First-principles data

Within PBE, the (110) facet of monoclinic AgPS<sub>3</sub> (C2/m) (17.0 Å thick film) is found to have a surface energy of 0.05 J/m2.
The (001) facet of C54 titanium disilicide (Fddd) (4.3 Å thick film) was studied in PBE (remark: doubtful: it includes the strain energy of another functional's geometry), where its surface energy equals 1.82 J/m2.
Within WC, the (11-20) facet of rhombohedral ordered Cs<sub>0.5</sub>Rb<sub>0.5</sub>F (R-3m) (6.3 Å thick film) (remark: doubtful: it includes the strain energy of another functional's geometry) is found to have a surface energy of 0.30 J/m2.
Within PBEsol, the (110) facet of tetragonal ZnPdTi<sub>2</sub> (P4/mmm) (6.8 Å thick film) is found to have a surface energy of 1.89 J/m2.
Within SCAN, the (11-20) facet of trigonal Al<sub>2</sub>GaPAs<sub>2</sub> (P3m1) (4.0 Å thick film) (remark: doubtful: it includes the strain energy of another functional's geometry) is found to have a surface energy of 0.70 J/m2.
Within r²SCAN, the (010) facet of wolframite-type scandium tantalate (17.0 Å thick film) is found to have a surface energy of 1.05 J/m2.
The (010) surface of W2MoCrN4 (Cm) (4.2 Å film) was studied in SevenNet-l3i5 (machine-learned potential), where its surface energy equals 1.72 J/m2.
The (100) surface of VMoC (I-4m2) (8.3 Å film) was studied in PET-OMAD-S (machine-learned potential), where its surface energy equals 2.34 J/m2.
The (11-20) facet of rhombohedral InGaAsBi (R3m) (13.2 Å thick film) was studied in PET-OMAD-S (machine-learned potential), where its surface energy equals 0.41 J/m2.
The (110) facet of tetragonal NbTi<sub>3</sub>N<sub>4</sub> (P4/mmm) (4.3 Å thick film) was studied in MACE-MPA-0 (machine-learned potential), where its surface energy equals 1.38 J/m2.
The (100) surface of PdSn (Pnma) (12.3 Å film) was studied in MACE-MPA-0 (machine-learned potential), where its surface energy equals 1.07 J/m2.
Within r²SCAN, the (111) facet of pyrite-type palladium diselenide (10.9 Å thick film) (remark: doubtful: it includes the strain energy of another functional's geometry) is found to have a surface energy of 0.72 J/m2.
Within PW91, the (010) facet of monoclinic PtIrSi<sub>2</sub> (P2<sub>1</sub>/m) (5.4 Å thick film) (remark: doubtful: it includes the strain energy of another functional's geometry) is found to have a surface energy of 1.78 J/m2.
The (100) facet of monoclinic Y<sub>2</sub>La<sub>4</sub>O<sub>9</sub> (C2/m) (13.5 Å thick film) was studied in WC, where its surface energy equals 1.56 J/m2.
The (100) facet of orthorhombic SnAg<sub>3</sub> (4.8 Å thick film) was studied in PET-OMat-S (machine-learned potential), where its surface energy equals 0.54 J/m2.
Within SevenNet-l3i5 (machine-learned potential), the (100) facet of tetragonal HfSc<sub>2</sub>SrGe<sub>2</sub> (I4mm) (8.5 Å thick film) is found to have a surface energy of 0.70 J/m2.
Within PBE, the (010) facet of orthorhombic W<sub>3</sub>Nb (Cmmm) (4.5 Å thick film) (remark: doubtful: it includes the strain energy of another functional's geometry) is found to have a surface energy of 3.00 J/m2.
The (11-20) facet of rhombohedral ordered Sc<sub>0.5</sub>Al<sub>0.5</sub>N (R-3m) (4.5 Å thick film) was studied in PET-MAD-S 1.6 (machine-learned potential), where its surface energy equals 3.28 J/m2.
Within PBE, the (100) surface of PdF4 (I41md) (9.9 Å film) is found to have a surface energy of 0.61 J/m2.
The (11-20) surface of CuPt-ordered InGaP2 (R3m) (6.1 Å film) was studied in PBE, where its surface energy equals 0.64 J/m2.
The (100) surface of Ru3Co (Imm2) (5.3 Å film) was studied in PET-OMat-S (machine-learned potential), where its surface energy equals 2.95 J/m2.
Within rev-vdW-DF2, the (110) surface of rock-salt YSb (Fm-3m) (10.8 Å film) (remark: doubtful: it includes the strain energy of another functional's geometry) is found to have a surface energy of 1.25 J/m2.
Within r²SCAN, the (100) surface of Mn2SiGe (P21) (13.8 Å film) (remark: doubtful: it includes the strain energy of another functional's geometry) is found to have a surface energy of 1.35 J/m2.
The (001) facet of monoclinic TiGe<sub>2</sub>O<sub>6</sub> (C2) (11.6 Å thick film) was studied in LDA, where its surface energy equals 0.89 J/m2.